First-principles data

Task: estimate the RPBE result for Cu at the Rh/TiN coincidence phase boundary with (111) planes facing each other and Ti-terminated TiN (solute coverage 1 atom per 1.00 nm², 16:13 coincidence cell, 13.9° rotation, TiN strained -0.4% and -0.4%) (remark: the same calculation in r2SCAN missed its lab check; an idealized interface, with no sites tried inside the TiN; the conductor would break within itself first).
Answer: Rice-Wang change in the work of separation per solute atom (negative if embrittling) (solute on the TiN fracture surface) -0.18 eV

Q: What does RPBE give for C-doped Σ7 (321)[-111] symmetric tilt grain boundary in fcc Ir (0.83 nm² per solute atom) (remark: only its sign in r2SCAN was checked against measurements)?
A: The Rice-Wang change in the work of separation per solute atom (negative if embrittling) (solute at its most stable site on either fracture surface) is -1.06 eV.